Task: estimate the MACE-MPA-0 (machine-learned potential) result for Ti2MoWC2N2 (Pm).
Answer: mixing energy relative to TiWCN and TiMoCN in the P3m1 structure 3.555 meV per atom